Formula; Space group; Case; experimental value; Theory; Remark; Surface formation energy [J/m^2]
S-phase Al₂CuMg; -; (010) surface, d_slab = 9.2 Å; -; PBEsol; -; 1.15
AlGa₂As₃; No. 44; (100) surface, d_slab = 10.2 Å; -; rSCAN; doubtful: it includes the strain energy of another functional's geometry; 0.76
FeB-type TiSi; Pnma; (001) surface, 9.9 Å film; -; r2SCAN; -; 2.57
MoTi₅N₆; No. 12; (100) surface, d_slab = 13.4 Å; -; r2SCAN; -; 2.83
CrB₄; No. 71; (110) surface, d_slab = 7.3 Å; -; PBE; doubtful: it includes the strain energy of another functional's geometry; 2.37
ordered In₀.₅Ga₀.₅P; No. 156; (112̄0) surface, d_slab = 8.0 Å; -; PBEsol; -; 0.62
scheelite-type NaO₄I; -; (001) surface, d_slab = 5.9 Å; -; SCAN; doubtful: it includes the strain energy of another functional's geometry; 0.27
Ga₄Sr; No. 139; (100) surface, d_slab = 4.4 Å; -; PET-OMAD-S (machine-learned potential); -; 0.70
Ni₂PtFe; No. 47; (110) surface, d_slab = 4.2 Å; -; EAM (force field); -; 2.22
HgCd₂SeTe₂; No. 156; (112̄0) surface, d_slab = 9.0 Å; -; PBEsol; -; 0.23
hcp Co; P63/mmc; (0001) surface, 18.1 Å film; Co (β (HCP), P63/mmc): mean surface energy = 2.1 J/m²; PBE; -; 2.12
KCl; -; (001) surface, d_slab = 15.6 Å; surface energy = 0.11 J/m² ((001) face, extrapolated to 0 K, cleavage or contact angle); PET-OMat-S (machine-learned potential); -; 0.12
Zn₂CaAsSb; No. 156; (112̄0) surface, d_slab = 6.4 Å; -; r2SCAN; doubtful: it includes the strain energy of another functional's geometry; 0.61
Al₂NP; No. 156; (112̄0) surface, d_slab = 5.2 Å; -; PBEsol; -; 0.80
InScLi₂O₄; No. 119; (100) surface, d_slab = 6.4 Å; -; r2SCAN; -; 0.96
CoCuBaAs₂; No. 119; (100) surface, d_slab = 8.3 Å; -; PBE; -; 0.60
Mg2Ge3O8; C2/m; (100) surface, 9.7 Å film; -; MACE-MPA-0+D3(BJ) (machine-learned potential); -; 1.22
Al₃Ir; No. 221; (111) surface, d_slab = 13.3 Å; -; revPBE; doubtful: it includes the strain energy of another functional's geometry; 0.81
Al₂ScLaO₆; No. 44; (100) surface, d_slab = 8.0 Å; -; PBE; -; 1.45
monoclinic ZrO2; P21/c; (010) surface, 5.2 Å film; ZrO2 (monoclinic, P21/c): mean surface energy = 1.9 J/m² (surface enthalpy, derived from experimental data); rigid-ion Morse (force field); -; 3.77
Cu₃Ag₂Ni; No. 12; (100) surface, d_slab = 15.9 Å; -; PET-OMat-S (machine-learned potential); -; 1.22
orthorhombic ScGdO₃; -; (001) surface, d_slab = 10.9 Å; -; rigid-ion Morse (force field); -; 1.45
thenardite (Na₂SO₄); No. 70; (010) surface, d_slab = 7.1 Å; -; WC; doubtful: it includes the strain energy of another functional's geometry; 0.55
Sn₂Pb₃S₅; No. 12; (010) surface, d_slab = 8.8 Å; -; PET-OMat-S (machine-learned potential); -; 0.22
B1 SnC; -; (001) surface, d_slab = 9.5 Å; -; PET-OMat-S (machine-learned potential); -; 0.68
TaNbN2; P-6m2; (11-20) surface, 6.0 Å film; -; PET-OMAD-S (machine-learned potential); -; 2.53
hexagonal FeSe; P63/mmc; (11-20) surface, 3.8 Å film; -; MACE-MPA-0 (machine-learned potential); -; 0.12
Hg5SeTe4; Cm; (010) surface, 4.6 Å film; -; MACE-MPA-0 (machine-learned potential); -; 0.07
β-GaAlO3; C2/m; (100) surface, 17.9 Å film; -; PBEsol; doubtful: it includes the strain energy of another functional's geometry; 0.59
YAlO₃; No. 156; (112̄0) surface, d_slab = 6.6 Å; -; PBEsol; -; 0.34
chalcopyrite InAgSe₂; -; (110) surface, d_slab = 10.9 Å; -; PBE+D3(BJ); doubtful: it includes the strain energy of another functional's geometry; 0.45
ordered Sr₀.₅Ca₀.₅F₂; No. 166; (112̄0) surface, d_slab = 4.0 Å; -; PBEsol; -; 0.50